Task: estimate the r²SCAN result for the (20-21) surface of GaFe3Si2 (space group P6/mmm).
Answer: specific surface energy 1.95 J/m2

Q: What does r²SCAN give for tetragonal Tb2Ge2O7 (remark: 4f moments left out)?
A: The net magnetization is 0.00 μB/atom.